Calculated properties

With AM05, we obtain for the (100) surface plane of tetragonal AuFe2Rh (I4/mmm) (t_film = 5.7 Å) (remark: doubtful: it includes the strain energy of another functional's geometry) an E_surf of 2.39 J/m2.
With SevenNet-0 (machine-learned potential), we obtain for the (100) surface plane of tetragonal CrMoNb6 (I4/mmm) (t_film = 9.0 Å) an E_surf of 2.33 J/m2.